Computed values

crystal  case  functional  remark  quadrupole coupling C_Q of ⁷¹Ga [MHz]  field-gradient asymmetry η
InGaZnO4 with an amorphous structure  Ga atom (bonded to 4 O; 3.66 Å from the defect) at an O vacancy holding one H (charge +1; as H on metal; the missing O was bonded to 1 In and 3 Zn; nearest metals Zn at 1.8 Å, Zn at 2.0 Å, In at 2.2 Å, Zn at 2.6 Å and Ga at 3.3 Å)  r²SCAN  such values missed their lab check; a learned potential made the glass  11.3  0.20